Computed values

With PBE+D3(BJ), we obtain for a 2D sheet of hexagonal ReSTe (P63mc) (1 monolayer) a mean distance to the closest neighbouring atom of 2.509 angstrom, an out-of-plane distance between the outermost atoms of 3.570 angstrom and a cell parameter a of 3.210 angstrom.